formula, space group, theory, result
La2Ni4InSb3, P-4m2, r2SCAN, product of resistivity and electron mean free path along the least favourable axis 24.9 ×10⁻¹⁶ Ω m²
Cr2Co3Ir3, P-6m2, r2SCAN, product of resistivity and electron mean free path along the least favourable axis 12.3 ×10⁻¹⁶ Ω m²; transport spin polarization P_t -19 %
MoRh, P4/mmm, r2SCAN, product of resistivity and electron mean free path along the least favourable axis 7.83 ×10⁻¹⁶ Ω m²
ScZrGa4, Immm, r2SCAN, product of resistivity and electron mean free path along the least favourable axis 30.0 ×10⁻¹⁶ Ω m²
Au2AlTe3, Cc, r²SCAN+rVV10, product of resistivity and electron mean free path along the least favourable axis 42.3 ×10⁻¹⁶ Ω m²
BaMg4Ag2, R-3m, r2SCAN, product of resistivity and electron mean free path along the least favourable axis 43.5 ×10⁻¹⁶ Ω m²
Sr2Mg5As3N2, I4/mmm, r2SCAN, product of resistivity and electron mean free path along the least favourable axis 126 ×10⁻¹⁶ Ω m²
Y3Au3Ga8, C2/m, r2SCAN, product of resistivity and electron mean free path along the least favourable axis 31.7 ×10⁻¹⁶ Ω m²
BaAuAl, P4/nmm, r2SCAN, product of resistivity and electron mean free path along the least favourable axis 129 ×10⁻¹⁶ Ω m²
Y4NiSe3, Cmmm, r2SCAN, product of resistivity and electron mean free path along the least favourable axis 47.5 ×10⁻¹⁶ Ω m²
Nb12SnSb3, Pmmm, r2SCAN, product of resistivity and electron mean free path along the least favourable axis 26.5 ×10⁻¹⁶ Ω m²
Sr2Pd3Al4Si, P-4m2, r2SCAN, product of resistivity and electron mean free path along the least favourable axis 65.3 ×10⁻¹⁶ Ω m²
Mn2Zn6Ga, Fmmm, r2SCAN, product of resistivity and electron mean free path along the least favourable axis 17.2 ×10⁻¹⁶ Ω m²
Zr3CBi, Cmcm, r2SCAN, product of resistivity and electron mean free path along the least favourable axis 35.0 ×10⁻¹⁶ Ω m²
Ba2Rh2Cu, Immm, r2SCAN, product of resistivity and electron mean free path along the least favourable axis 53.0 ×10⁻¹⁶ Ω m²
Mn4GeS8, R-3m, r2SCAN, product of resistivity and electron mean free path along the least favourable axis 33.3 ×10⁻¹⁶ Ω m²; transport spin polarization P_t 91 %